DFT results

Calculations on monoclinic Ta₂BaO₆ [C2/m, monoclinic] with DFT (LDA) yield a hole effective mass (harmonic mean over directions) of 1.152 m₀.
Calculations on monoclinic ThCaCs₂Se₄ [P2/m, monoclinic] with TASK yield a hole effective mass (harmonic mean over directions) of 1.060 m₀.
With r²SCAN+rVV10, we obtain for TiSe2Br2 [C2/m] a hole effective mass (harmonic mean over directions) of 2.284 m₀.
Calculations on rhombohedral SnIn₂BaO₆ [R3, rhombohedral] with r²SCAN+D3(BJ) yield a hole effective mass (harmonic mean over directions) of 2.372 m₀.
Calculations on orthorhombic NaK₂IBr₂ [Immm, orthorhombic] with DFT (r2SCAN) yield a hole effective mass (harmonic mean over directions) of 1.287 m₀, an ω_max(Γ) of the simulation cell of 134.4 cm-1 and an enthalpy of mixing ΔH_mix from the Immm end members K₂NaI₃ and K₂NaBr₃ of 7.704 meV atom⁻¹.
Calculations on Al2S2Se [Immm] with DFT (r2SCAN) yield a hole effective mass (harmonic mean over directions) of 0.495 m₀.
With DFT-PBEsol, we obtain for rhombohedral Zn₂Cd₃S₃Se₂ [R3m, rhombohedral] a hole effective mass (harmonic mean over directions) of 0.247 m₀, a polycrystalline shear modulus in the Voigt-Reuss-Hill approximation of 20.95 GPa, an aggregate Young's modulus Y (VRH) of 56.56 GPa, an elastic modulus C11 of 95.38 GPa and an elastic modulus C12 of 47.45 GPa.
Calculations on tetragonal Zn₆SeTe₅ [P-4m2, tetragonal] with optB86b-vdW yield a hole effective mass (harmonic mean over directions) of 0.199 m₀.